Simulation summary

monoclinic ZrTiSiGe (Pm, No. 6)
functional: r²SCAN+rVV10
near-Fermi-level density of states (DOS, window half-width ≈ 0.2 eV): 0.243 states/eV per atom

orthorhombic CrWN2 (chromium tungsten nitride) (Imm2, No. 44)
functional: LAK
near-Fermi-level density of states (DOS, window half-width ≈ 0.2 eV): 0.372 states/eV per atom
mean carrier speed at the Fermi energy: 2.434 10⁵ m/s
electron spin polarization in an energy window around EF: 88.36 %
largest atomic spin magnetic moment: 2.497 μB